Computed values

| Crystal | System | Theory | Remark | Relative energy of the reversed state (initial state = 0, dopants not redistributed) [meV per formula unit] | P_s along c (ΔP/2) [μC/cm2] |
|---|---|---|---|---|---|
| polar orthorhombic (Pca21) HfO2 with Zr on 75% of the cation sites, with the dopants filling adjacent cation planes in turn, normal to the polar phase's a axis | stress-free, Zr24Hf8O64 cell, uniform polarization reversal with the polar and spacer layers swapping roles | PBEsol | not checked against measurements | 0.1 | 54.5 |
| polar o-HfO₂ co-doped on the cation sublattice with La (6.25%) and Mo (3.12%) | unstressed, a single quasi-random Hf₂₉La₂MoO₆₄ supercell, uniform P reversal in which polar and spacer layers trade places | r2SCAN+rVV10 | not checked against measurements | 4.4 | 52.3 |